{"compound": "Ba₂NiSn₂O₇", "space_group": "P1", "method": "r²SCAN", "magnetic moment [μB per atom]": 0.2}
{"compound": "LuFe₆Ge₃Si₃", "space_group": "P6̄m2", "method": "MS2", "magnetic moment [μB per atom]": 0.6}